Simulation summary

## LiInTe2 [P-3m1]
PBE0+SOC results
calculated band gap: 1.2 eV
measured: LiInTe2 (chalcopyrite, I-42d): band gap 1.46 eV

## NbNi₄ [I4/m, tetragonal]
r2SCAN results
lowest optical phonon at the zone centre (negative if imaginary): 181.7 cm⁻¹